In2ScGaN4 [Cm], biaxial ε∥ = +2%, (100) plane by MACE-MPA-0 (machine-learned potential) => lowest Γ-point phonon frequency excluding acoustic modes (imaginary reported as negative) -25.36 1/cm